Simulation summary

Task: estimate the GLLB-SC result for W4TeS7 (R3m).
Answer: reciprocal of the direction-averaged inverse hole effective mass 0.862 m0

Q: What does DFT (LDA) give for AgInZnGeTe$_4$ (I-4, no. 82) (remark: doubtful: it includes the strain energy of another functional's geometry)?
A: The E$_f$ is 0.0 eV/atom.

Task: estimate the hybrid DFT (HSE06) result for Co$_2$NiAg (P2$_1$/m, no. 11) (remark: doubtful: the cell isn't fully relaxed).
Answer: calculated energy gap 0.0 eV

Q: What does DFT (r2SCAN) give for Pt$_5$InGe (P4/mmm, no. 123) (+1.5% biaxial strain in the (001) plane)?
A: The strain along the (001) plane normal is -1.750 %.

Task: estimate the PET-OMat-S (machine-learned potential) result for LaCoIn$_6$ (P4/mmm, no. 123).
Answer: bulk elastic modulus 61 GPa

Q: What does MGGAC give for alpha-TiCr$_2$ (-1.2% uniaxial strain along [111]) (remark: doubtful: the k-mesh, or the interpolation on it, may be too coarse)?
A: The electronic density of states near the Fermi level (within about 0.2 eV) is 0.476 states/eV per atom.

Q: What does rev-vdW-DF2 give for Mo$_3$VS$_8$ (P-6m2, no. 187) (+0.75% biaxial strain in the (0001) plane)?
A: The unit-cell edge length a is 3.190 Å, the unit-cell parameter c is 24.32 Å, the volumetric mass density is 4.613 g/cm³, the mean nearest-neighbour distance is 2.400 Å, the minimum first-shell coordination distance d$_{min}$ of S is 2.359 Å and the d$_{max}$ from S to its first coordination shell is 2.414 Å.

Task: estimate the WC result for SnSi3C2Ge2 (Cm).
Answer: volume per atom 16 A^3/atom

Q: What does DFT-PBEsol give for K$_3$BSb$_2$ (C2/c, no. 15)?
A: The calculated energy gap is 1.0 eV.

Q: What does rev-vdW-DF2 give for VMo$_2$TaTe$_8$ (P3m1, no. 156)?
A: The E$_f$ is -0.3 eV/atom.

Q: What does PET-OMat-S (machine-learned potential) give for Ni$_3$Sb (I4/mmm, no. 139)?
A: The min. optical phonon freq. at Γ (imag. as negative) is 137.9 cm^-1.

Task: estimate the DFT (r2SCAN) result for Ti$_3$Co$_2$RuSi$_3$ (Cm, no. 8).
Answer: volume per atom 15 A^3/atom

Task: estimate the EAM (force field) result for Pd$_9$NiAg$_2$ (P4/mmm, no. 123).
Answer: volume per atom 15 A^3/atom

Q: What does DFT (r2SCAN) give for Y3PBi2 (P-3m1)?
A: The electronic density of states near the Fermi level (within about 0.2 eV) is 0.162 states/eV per atom.

Task: estimate the GFN1-xTB (tight binding) result for In$_4$BPAs$_4$ (Imm2, no. 44).
Answer: volume per atom 24 A^3/atom

Q: What does r²SCAN+rVV10 give for Mg2Ge2Se3Te3 (Cm) (+2% biaxial strain in the (001) plane, other dimensions held)?
A: The electronic density of states near the Fermi level (within about 0.2 eV) is 0.083 states/eV per atom, the ΔE vs. the undeformed cell is 5.547 meV atom⁻¹ and the average in-plane stress (σ$_{xx}$ + σ$_{yy}$)/2 (tensile > 0) is 1.654 GPa.